First-principles data

vdW-DF-C09 predicts that InAl₂C (P6₃/mmc, No. 194) has an energy of formation of -0.01 eV/atom.

MACE-MPA-0+D3(BJ) (machine-learned potential) gives ScAu3O6 (P-1) (remark: doubtful) an energy of formation of -1.06 eV/atom.